crystal; case; theory; remark; result
the aqueous reaction HCl + Ge(GeH3)3(OGeH3) → GeCl(GeH3)3 + GeH3(OH); undissociated molecules at 1 mol/L in pure water, no explicit solvent; r2SCAN-D4/SMD//B3LYP-D4; checked against only a few measurements; change in Gibbs energy on reaction at 25 °C -64.1 kJ/mol
Si(110), with one H on each top Si atom; etch step (*Si)(*SiH)2Si(NH2) + H2O(g) → (*Si)(*SiH)Si(NH2)(OH) + *SiH2 (H2O breaking the Si-Si chain bond), 1.25 nm² cell; transition-state theory on HSE06-D3(BJ)//r2SCAN+rVV10 with a CCSD(T) cluster correction; r2SCAN+rVV10 missed its lab check on barriers; "log10(r/s⁻¹) for barrier crossing per vacant site from the gas at 1 Torr and 25 °C -34.9; log10(r/s⁻¹) for barrier crossing per vacant site from the gas at 1 Torr and 250 °C -19.2; log10(r/s⁻¹) for barrier crossing per vacant site from the gas at 1 Torr and 600 °C -10.7; log10 of the rate constant in s⁻¹ for reaction from the adsorbed state at 25 °C -29.1; log10 of the rate constant in s⁻¹ for reaction from the adsorbed state at 250 °C -12.1"
Al2O3 (amorphous, surface OH: 7.2 nm⁻²); "band of the O-H stretch of hydrogen-bonded OH bonded to two Al (the lower in wavenumber of 2 such; one mode per cell), 1.1 nm² cell"; rev-vdW-DF2; one small patch, and a learned potential made the glass; avg. bond length (stretching bonds) 0.996 Å
amorphous Ga-Zn oxide (Ga:Zn = 2:1); "O atom (bonded to 2 Ga and 1 Zn; 3.11 Å from the defect) at an O vacancy with one H 4.1 Å away (charge -1; as H on metal; the missing O was bonded to 2 Ga and 1 Zn; the metals nearest to the vacant site are Zn at 1.3 Å, Ga at 1.4 Å, Ga at 2.5 Å, Ga at 3.3 Å and Ga at 3.7 Å)"; LAK on r2SCAN geometries; "such values missed their lab check; a learned potential made the glass; metals trap two of the electrons; includes a lasting rearrangement of the glass"; NQCC C_Q for ¹⁷O 5.10 MHz